Simulation summary

- SmZn₂ in Imma, No. 74: r2SCAN intrinsic resistivity at 300 K 57 micro-ohm cm